First-principles data

Q: What does HSE12s give for platinum on the copper site (Pt_Cu) (site 3 of 3) in NiCu2Zn3 (P-3m1, No. 164) (substituted fraction x = 1/12)?
A: The mean density of states in a window of roughly ±0.4 eV centred on EF is 0.268 states/eV per atom.

Task: estimate the GGA-PBEsol result for the (11-20) surface of Ga4AlAs4Sb (R3m) (6.1 Å film).
Answer: EA 4.88 eV

Q: What does HSE give for a thin (100)-oriented layer of HfPtPd2 (approximately 10 Å in thickness, {110}-oriented in the parent tetragonal frame, copper in place of the outermost palladium) (remark: doubtful: this k-mesh is coarse for a metal)?
A: The work function Φ is 4.05 eV.

Q: What does PET-MAD-S 1.6 (machine-learned potential) give for La3Y5ScGa6 (F222, No. 22)?
A: The enthalpy of formation is -0.51 eV/atom.

Q: What does MS0 give for the neutral bismuth self-interstitial (Bi_i) in Au3InSnBi (R3, No. 146) (24-site supercell) (remark: doubtful: the cells may differ in a second way, such as a distortion that only some of them made, so their differences needn't come from the stated change)?
A: The mean density of states in a window of roughly ±0.4 eV centred on EF is 0.384 states/eV per atom.

Task: estimate the HSE06+D3 result for a sheet of InSbS (C2/m) (1 layer).
Answer: cleavage energy 0.21 J/m2

Q: What does rev-vdW-DF2 give for TiIrSi (P31m, No. 157) (remark: doubtful: the average over energy may be far from the value at the Fermi level itself, and can even change the other way)?
A: The mean density of states in a window of roughly ±0.4 eV centred on EF is 0.656 states/eV per atom.

Task: estimate the DFT-LDA result for a neutral P vacancy (site 2 of 5) in SbP5 (Cm) (60-atom cell, Sb-rich) (remark: doubtful: it includes the strain energy of another functional's geometry).
Answer: defect formation energy 1.32 eV

Task: estimate the r²SCAN result for ordered BaIn2.5Al1.5 (P-4m2, No. 115).
Answer: cell volume per atom 27.5 Å3/atom

Task: estimate the HSE result for the (010) surface of In3GaNAs3 (Cm, No. 8) (8.1 Å thick layer).
Answer: calculated lowest direct band-gap energy E_dir 1.368 eV

Q: What does HSE give for a neutral scandium vacancy defect (Vac_Sc) (6-fold site) in MgSc4C2S (P-6m2, No. 187) (32-site supercell)?
A: The mean density of states in a window of roughly ±0.4 eV centred on EF is 0.247 states/eV per atom.

Task: estimate the MACE-MPA-0 (machine-learned potential) result for the (100) surface of K2CdGeSe4 (I-42m) (4.0 Å film).
Answer: γ_surf 0.20 J/m2